Calculated properties

[PBEsol ΔSCF on r2SCAN+rVV10 geometries] α-cristobalite SiO2 (101) with silanol number αOH = 4.9 nm⁻² (single silanols), N atom (in C9H17N2O3Ti; bonded to 2 C and Ti; one of 2 alike) of the adsorbed product of the step O-Ti(C5H5)(NMe2)2* + O3 → O-Ti(NMe2)2(C5H5O3)* (earlier: TiCp(NMe2)3 binds at O-H and loses NMe2 as HNMe2), coverage 0.61 × 10¹⁴ cm⁻² (remark: not checked against measurements; the product may have lower forms): core-level N 1s binding-energy shift (relative to N bonded to 2 C and Ti in gaseous TiCp(NMe2)3) = 0.90 eV